| crystal | symmetry | system | method | remark | result |
|---|---|---|---|---|---|
| C₂H₆N₁₀O₂ | No. 2 | +2% (001) biaxial strain | TASK | doubtful | direction-averaged hole mass mh (harmonic mean) 6.202 mₑ |
| YbFCl | No. 129 | P = 6 GPa | SCAN | 4f levels left out | direction-averaged hole mass mh (harmonic mean) 1.050 mₑ; median energy of optical transitions 11.51 eV |
| Na₂AuGaF₆ | No. 12 | -0.5% (100) biaxial strain | r2SCAN | doubtful | direction-averaged hole mass mh (harmonic mean) 4.906 mₑ |
| GeH3BCl5PPb | P21/m | at 1 GPa | r2SCAN+rVV10 | doubtful | direction-averaged hole mass mh (harmonic mean) 2.610 mₑ |